Formula  Symmetry  Case  Functional  Remark  Result
hydroxylated monoclinic HfO2(-111) surface (2.3 terminal OH/nm², 2.3 bridging OH/nm²)  -  P atom (bonded to 3 Cl) of intact adsorbed PCl3, coverage 0.76 × 10¹⁴ cm⁻²  r2SCAN ΔSCF on r2SCAN+rVV10 geometries  not checked against measurements; at best metastable, as a reacted form is lower  initial-state contribution to the P 2p3/2 core-level shift relative to P bonded to 3 Cl in gas-phase PCl3 0.42 eV
wurtzite AlN  P63mc  Ti on Al's site next to Zr on Al's site, in its lowest form at each charge  DFT (r2SCAN)  the spin is unsure; not checked against measurements  trace of the relaxation volume tensor for q = -1, E_F at the VBM 14.3 Å³; relaxation volume of the defect with charge -1, electron chemical potential at the CBM 7.5 Å³; dE_f/dε_∥ ((001) biaxial strain, tension positive, charge state -1, E_F = E_VBM) -547 meV/%; lowest slope of formation energy vs. tensile strain among defect orientations, uniaxial stress along [100], charge -1, Fermi level at the valence band maximum -216 meV/%; formation energy change per unit tensile strain under [100] uniaxial stress, highest value over orientations, q = -1, E_F at the valence band maximum -185 meV/%
Ge(111), with one H on each top Ge atom  -  band of the bend of GeH bonded to three Ge (10 modes per cell) at the reacting site before the step Ge-H* + SiMe3(NMe2) → Ge-SiMe3* + HNMe2, 1.2 nm² cell  rev-vdW-DF2  -  ω_harm (intensity-weighted mean) 534 1/cm
Al2Sc  Fd-3m, #227  freestanding (111) thin film (t = 1.53 nm), slab of 13 atomic planes cleaved to leave Al 1.64 Å above the underlying Sc plane on each face, conduction along [10-1] at 300 K  DFT (r2SCAN)  not checked against measurements  ballistic Landauer conductance per unit width at μ − E_F = -0.2 eV 10.5 G₀/nm; ballistic Landauer conductance per unit width at μ − E_F = -0.1 eV 8.98 G₀/nm; ballistic Landauer conductance per unit width at μ − E_F = +0.1 eV 8.14 G₀/nm; ballistic Landauer conductance per unit width at μ − E_F = +0.2 eV 6.93 G₀/nm
the reaction Al(CH3CH(CH2)CH3)2(Cp)* → Al(CH3CH(CH2)CH3)2* + (Cp)* on Al-terminated Ni2Al3(10-11)  -  -  rev-vdW-DF2  this method missed its lab check  transition-state energy relative to the gas-phase reactant -1.81 eV
sapphire (Al2O3)  -  pair made of Ge incorporated on the Al sublattice and Zn incorporated on the Al sublattice, charge -1, spin 1/2, about C3 symmetry, nucleus: Ge with 6 O at 1.99 to 2.07 Å, part of the defect and with the most spin  r2SCAN on HSE06 geometries  this charge is never the stable one; the isotropic part lacks core polarization  isotropic hyperfine coupling A_iso of the ⁷³Ge nucleus -1529 MHz; anisotropic ⁷³Ge hyperfine coupling constant b (A∥ = a + 2b) -3.52 MHz
amorphous InGaZnO4 surface with 6.9 OH groups per nm²  -  band of the symmetric Al-C stretch of CH3 bonded to Al (mixed with the rock of CH3 bonded to Al; one mode per cell) at the reacting site before the step O-H* + O-AlMe2* → (O)2AlMe* + CH4 (earlier: AlMe3 monomer binds at O-H and loses Me as CH4), simulation cell of 1.2 nm²  rev-vdW-DF2  one small patch, and a learned potential made the glass  mean length of the bonds involved in the stretch 1.977 angstrom
H-passivated Si(100)-2×1 surface made up of H–Si–Si–H dimers  -  band of the antisymmetric deformation of CH3 bonded to O (6 modes per cell) at the reacting site after the step Si-H* + Hf(OMe)4 → Si-Hf(OMe)3* + MeOH, simulation cell of 1.2 nm²  r2SCAN+rVV10  not checked against measurements; the product may have lower forms  IR band intensity per simulation cell (electric field along the surface normal) 12 km/mol
amorphous In-Zn-O with In:Zn = 1:1  -  O atom (of those within 4 Å) whose 1s level changes most at an O vacancy holding one H (charge +1)  LAK ΔSCF on r2SCAN geometries  not checked against measurements; a learned potential made the glass; without the cell's charged background, about 0.2 eV higher per unit of positive charge; some sites aren't minima in HSE06; some sites include a lasting rearrangement of the glass  average O 1s binding energy shift of 21 sites with respect to the O average in the defect-free film 0.07 eV; lowest of 21 site-resolved oxygen 1s binding-energy shifts, with the oxygen mean in the defect-free film taken as zero -0.46 eV; O 1s chemical shift with respect to the average O 1s binding energy in the defect-free film, highest of 21 sites 0.39 eV; ΔBE(O 1s) vs. the defect-free film's O mean, avg. of the 7 sites bonded to 2 In + 2 Zn 0.05 eV; ΔBE(O 1s) vs. the defect-free film's O mean, avg. of the 7 sites bonded to 3 In + 1 Zn 0.21 eV; ΔBE(O 1s) vs. the defect-free film's O mean, avg. of the 3 sites bonded to 1 In + 3 Zn 0.14 eV
Cu  Fm-3m, #225  interstitial N paired with Ni substituting for Cu, separated by 1.80 Å, 4 host atoms adjacent to both, 5 Cu around N, 108-site supercell  DFT (r2SCAN)  -  V_rel(pair) − ΣV_rel(isolated defects) -0.3 Å³; maximum displacement d_max of the host atoms 0.13 angstrom; Ni Bader charge 0.15 e; shortest nickel-copper distance 2.48 angstrom; offset Δr(Ni) from the lattice site 0.10 angstrom; N Bader charge -1.17 e
short-circuited Rh/o-Hf0.5Zr0.5O2/Rh heterostructure (polar Pca2_1 phase, all layers (111)-oriented)  -  6 cation planes thick, ordered alloy, fcc Rh strained to fit the film, abrupt single-domain model, polarization counted from cubic fluorite, with 1/2 N added for each outermost cation at its top interface  LDA on r2SCAN+rVV10 geometries  not checked against measurements  Φ_Bn(P↑) − Φ_Bn(P↓), averaged over both interfaces -0.16 eV; energy asymmetry between the polar states, E(P_up) − E(P_down) -0.26 J/m²
elementary step Ir(CH2CHCH2)(CO)* + * → Ir(CH2CHCH2)* + CO* on Ir(100)  -  -  rev-vdW-DF2  this method puts whole depositions too far uphill  energy change of the surface reaction, each species adsorbed on its own -0.06 eV
Al3O3N in non-crystalline form  -  reaction Al-O + H2 → Al-H + H-O of one molecule with one Al-O bond, single bond of length 1.74 Å chosen for a low saddle-point energy, nearest neighbours 3 O and 1 N for the attacked Al and 3 Al for the leaving O, angles to the bond at the latter 117° and 126°  r2SCAN+rVV10  a learned potential made the glass  ZPE correction to the energy of the reactant complex (relative to the isolated molecule and pristine glass) 0.17 eV
β-Ga2O3  C2/m  In on Ga's site next to a vacancy of O, charge +1, spin 1/2, on the Ga site with 4 O at a mean 1.84 Å and the O site with 3 Ga at a mean 1.91 Å, about Cs symmetry, nucleus: In with 3 O at 2.05 to 2.07 Å, part of the defect and with the most spin  PBEsol on HSE06 geometries  this charge is never the stable one  C_Q(¹¹⁵In) 98.7 MHz; Voronoi atomic spin population ρ 0.359 electrons
amorphous In-Ga-Zn oxide (In:Ga:Zn = 2:3:1)  -  O atom (bonded to 1 In and 2 Ga; to 2 In and 2 Ga without the defect; 1.83 Å from the defect) at an O vacancy (charge +2; the missing O was bonded to 2 In and 2 Ga; nearest metals Ga at 2.2 Å, In at 2.4 Å, In at 2.5 Å, Ga at 3.0 Å and Ga at 3.3 Å)  LAK on r2SCAN geometries  such values missed their lab check; a learned potential made the glass  C_Q(¹⁷O) 5.08 MHz
clausthalite (PbSe)  -  Bi incorporated on the Se sublattice, chemical potentials referenced to the elemental phases  r2SCAN+rVV10 with HSE06 band edges  not checked against measurements  formation energy ΔE_f with the Fermi level at the center of the bandgap 2.10 eV; stable charge state q at midgap E_F -1 e
MgO  Fm-3m  Na on Mg's site next to Ti on Mg's site, charge 0, spin 1/2, about Cs symmetry, nucleus: Na with 6 O at 2.19 to 2.24 Å, part of the defect, 2.97 Å from the atom with the most spin  hybrid DFT (HSE06)  the isotropic part lacks core polarization  ²³Na HFC principal value A_i (smallest in magnitude) -0.96 MHz; intermediate-magnitude principal value of the ²³Na hyperfine tensor -1.03 MHz; A(²³Na) principal component of largest magnitude 1.44 MHz
amorphous Ga-Zn-O with Ga:Zn = 1:5  -  O atom (bonded to 4 Zn at 1.89 to 2.18 Å), non-defective cell, melt-quench realization 4  HSE06 on r2SCAN geometries  such values missed their lab check; a learned potential made the glass  C_Q(¹⁷O) 2.51 MHz
amorphous Ni36Al54C10  -  melt-quenched, atoms at rest  PBEsol + Kubo-Greenwood  the same calculation in r2SCAN missed its lab check on glasses; some light atoms bonded to each other; not fully relaxed; a learned potential made the glass  residual resistivity ρ_0 148 μΩ·cm
(0001) face of 4H-SiC fully covered with OH, one on each surface Si atom  -  ordered monolayer of the silanetriol C6H7F9O3Si (O-H* + R-Si(OH)3 → O-Si(OH)2R* + H2O, R = 1H,1H,2H,2H-perfluorohexyl), 1-molecule cell, 3.05 molecules/nm²  r2SCAN+rVV10 on rev-vdW-DF2 geometries  not checked against measurements; on the hexagonally stacked one of this polytype's two terraces; the silanes aren't cross-linked  energy change per molecule on reaction of the gas with the uncoated surface (negative if energy is released) -1.11 eV
thermal ALD of Ru on Ru(0001) from Ru(hfac)2(CO)2, then HI, then H2  -  doses: 10 Pa for 2 s then 100 Pa for 10 s then 100 Pa for 10 s, with 5 s purges, hfac: hexafluoroacetylacetonate  a mean-field microkinetic model on optB88-vdW//rev-vdW-DF2 (worse than guessing on published processes)  this model missed its lab check; the model has no sink for the precursor's carbon, so any that stays limits growth; self-limited growth, with solid C favoured  net growth per cycle of ruthenium at a deposition temperature of 200 °C 0.37 atoms/nm²; net growth per cycle of ruthenium at a deposition temperature of 300 °C 0.82 atoms/nm²; net growth per cycle of ruthenium at a deposition temperature of 400 °C 0.95 atoms/nm²
zincblende GaP  -  As incorporated on the Ga sublattice, spin magnetic moments of 0 and 1 μB in charge states 0 and -1, respectively  HSE06 + one-dimensional multiphonon theory  the carrier changes its orbital on the way; from an extrapolated curve; such values missed their lab check badly, and real capture can be far faster  direct multiphonon-emission cross section for conduction-band electron capture at 300 K, q = 0 7.4e-16 cm²; direct multiphonon-emission cross section for conduction-band electron capture at 150 K, q = 0 8.9e-17 cm²; direct multiphonon-emission cross section for conduction-band electron capture at 450 K, q = 0 1.3e-15 cm²; C_n (300 K, direct multiphonon capture, defect charge q = 0 before capture) 1.4e-08 cm³/s; local Arrhenius activation energy of the electron-capture cross-section σ_n at about 300 K, trap charge 0 before capture 0.05 eV
oxygen substituting for carbon with added hydrogen close to the interface of SiO2 with the (0001) and (000-1) faces of 4H-SiC  -  4.2 Å deep in 4H-SiC, interface 1, Si-face (0001) 4H-SiC/SiO2  DFT (r2SCAN)  one site in one model; shallow levels aren't counted  stable charge state at the VBM of 4H-SiC 1 e; most stable charge state when E_F lies at the CBM of 4H-SiC -1 e
Hf0.25Zr0.75O2:Sr (Pca2₁, 6.25% cation-site substitution, 3.12% of O sites vacant for charge balance)  -  σ = 0, Zr23Hf7Sr2O62 SQS (one configuration), monodomain, direction 1 = longest axis, direction 3 = +P defined from the fluorite structure  DFT (r2SCAN)  not checked against measurements  piezoelectric stress coefficient e33 -1.35 C m⁻²; piezoelectric stress coefficient e31 -1.46 C m⁻²; piezoelectric stress coefficient e32 -1.97 C m⁻²; piezoelectric stress coefficient e15 -0.41 C m⁻²; piezoelectric stress coefficient e24 0.53 C m⁻²